## rhombohedral FeAlO₃ (No. 161), temperature: 300
Boltzmann equation in the hybrid HSE06 results
remark: without scattering by spins
average lattice thermal conductivity at 300 K (HSE06): 16.9 W m⁻¹ K⁻¹
smallest principal value of the HSE06 BTE lattice thermal conductivity tensor at 300 K: 16.35 W m⁻¹ K⁻¹
κ_L anisotropy (max/min) at 300 K from the HSE06 phonon BTE: 1.09